First-principles data

compound; space group; theory; result
HfAlB4; Immm; r2SCAN; "V_zz(Hf) 7.74 ×10²¹ V/m²; Hf quadrupolar asymmetry parameter η_Q 0.41; modulus of the hafnium nuclear quadrupole coupling e²Qq/h 631 MHz; max. NQR freq. (Hf) 133 MHz; V_zz(Al) 1.86 ×10²¹ V/m²; Al quadrupolar asymmetry parameter η_Q 0.87"
La2Pd4AgP3; P-4m2; r2SCAN; "V_zz(La) 2.32 ×10²¹ V/m²; La quadrupolar asymmetry parameter η_Q 0.01; modulus of the lanthanum nuclear quadrupole coupling e²Qq/h 11.6 MHz; max. NQR freq. (La) 2.48 MHz; V_zz(Ag) 6.67 ×10²¹ V/m²; Ag quadrupolar asymmetry parameter η_Q 0.00"
CaMnAl9; P63/mmc; r2SCAN; "V_zz(Ca) -0.87 ×10²¹ V/m²; Ca quadrupolar asymmetry parameter η_Q 0.00; modulus of the calcium nuclear quadrupole coupling e²Qq/h 0.862 MHz; max. NQR freq. (Ca) 0.185 MHz; V_zz(Mn) -2.73 ×10²¹ V/m²; Mn quadrupolar asymmetry parameter η_Q 0.00"
YScAu2Si2; P3m1; r2SCAN; "V_zz(Y) -0.23 ×10²¹ V/m²; Y quadrupolar asymmetry parameter η_Q 0.00; V_zz(Sc) 0.15 ×10²¹ V/m²; Sc quadrupolar asymmetry parameter η_Q 0.00; modulus of the scandium nuclear quadrupole coupling e²Qq/h 0.822 MHz; max. NQR freq. (Sc) 0.176 MHz"
Ta4AlP; P4/mcc; r2SCAN; "V_zz(Ta) 10.5 ×10²¹ V/m²; Ta quadrupolar asymmetry parameter η_Q 0.68; modulus of the tantalum nuclear quadrupole coupling e²Qq/h 803 MHz; max. NQR freq. (Ta) 164 MHz; V_zz(Al) 1.39 ×10²¹ V/m²; Al quadrupolar asymmetry parameter η_Q 0.00"
Ru2TiGe; P4/mmm; r2SCAN; "V_zz(Ru) 3.91 ×10²¹ V/m²; Ru quadrupolar asymmetry parameter η_Q 0.59; modulus of the ruthenium nuclear quadrupole coupling e²Qq/h 43.5 MHz; max. NQR freq. (Ru) 12.3 MHz; V_zz(Ti) -2.67 ×10²¹ V/m²; Ti quadrupolar asymmetry parameter η_Q 0.00"
Sr2Ge2Bi; P4/mbm; r2SCAN+rVV10; "V_zz(Sr) 4.49 ×10²¹ V/m²; Sr quadrupolar asymmetry parameter η_Q 0.64; modulus of the strontium nuclear quadrupole coupling e²Qq/h 33.1 MHz; max. NQR freq. (Sr) 5.34 MHz; V_zz(Ge) -10.1 ×10²¹ V/m²; Ge quadrupolar asymmetry parameter η_Q 0.45"
Pa3PuO8; Pm-3m; r2SCAN+U; "V_zz(O) -0.68 ×10²¹ V/m²; O quadrupolar asymmetry parameter η_Q 0.15; modulus of the oxygen nuclear quadrupole coupling e²Qq/h 0.422 MHz; max. NQR freq. (O) 0.126 MHz"